{"formula": "D019 Mn₃Ge", "xc": "r2SCAN", "magnetisation μ₀M with spins free to rotate [T]": 0.00, "E_FM − E_min (minimum over collinear and non-collinear orders) [meV per magnetic atom]": 201}